crystal; system; method; remark; transition level above valence band of In0.5Ga0.5As (+1/0) [eV]
near-interfacial O vacancy in the Al₂O₃/In₀.₅Ga₀.₅As(001) heterostructure (As-terminated substrate); 1.3 Å into the amorphous Al2O3 from interface 2, the lower As-terminated (001) face of In0.5Ga0.5As against Al2O3, at a site bonded to 3 Al; TASK; "one site in one model; one charge is only metastable; includes a wider rearrangement of the stack; not converged with the cell's size; the same calculation in HSE06 missed its lab check"; -0.61